r2SCAN+D4 gives Bi2PtTeSe4 [P3m1] a formation energy of -0.40 eV atom⁻¹.